1. RbZn2SbTe (I4mm): HSE06 with spin-orbit coupling valley splitting of the valence edge in HSE06 0.000 meV
2. Sb₂Te₃ (antimony telluride) (C2/m): HSE06 with spin-orbit coupling valley splitting of the valence edge in HSE06 0.000 meV